Simulation summary

Formula & Space group & Theory & V/N [Å³ per atom] \\
\hline
orthorhombic Si₂CSn & Fmm2, orthorhombic & MS1 & 18.7 \\